{"compound": "double perovskite Ca2GdTaO6", "system": "native oxygen interstitial", "method": "DFT-r2SCAN", "binding energy of an extra oxygen atom to the host lattice [eV]": -0.63, "volume change on inserting one O atom [Å³]": 9.1, "change in total magnetic moment of the cell on adding one O atom [Bohr magnetons]": 0.00}
{"compound": "Au3NbSe4", "space_group": "P-43m", "method": "DFT-HSE06", "theoretical Eg [eV]": 1.3}
{"compound": "potassium hexafluoroplatinate(IV)", "space_group": "P-3m1", "method": "r2SCAN+rVV10", "self-trapped hole (STH) binding energy [eV]": 0.87, "energy of the self-trapped hole level above the valence band maximum [eV]": 1.96}
{"compound": "Li2Ce4N4S3", "space_group": "R-3m", "method": "DFT-HSE06", "theoretical Eg [eV]": 2.1}
{"compound": "LiSrSF", "space_group": "P4/nmm", "method": "G0W0 from r2SCAN", "smallest direct quasiparticle gap from G0W0 on top of r2SCAN [eV]": 5.87, "smallest vertical gap minus band gap by single-shot GW on r2SCAN orbitals [eV]": 0.00}
{"compound": "Rb2Pd2Pt", "space_group": "R-3m", "method": "DFT-r2SCAN", "average volume per atom [A^3/atom]": 38}
{"compound": "Ce(NH2)N", "space_group": "P-1", "system": "(01-2) face", "method": "r2SCAN+rVV10", "ionization potential (IP) [eV]": 3.8}
{"compound": "TaCoGe", "space_group": "F-43m", "method": "r2SCAN+rVV10", "ΔHf [eV atom⁻¹]": -0.5}